Calculated properties

NaNbTe2 (space group No. 160) was studied in r²SCAN+rVV10 with independent particles and G0W0's gap, where its electronic contribution to the relative permittivity at the independent-particle level equals 13.45 and its polarization-dependent absorption edge shift equals 0.44 eV.

Lu2NiZn (space group No. 225) was studied in r2SCAN meta-GGA, where its formation energy equals -0.38 eV per atom.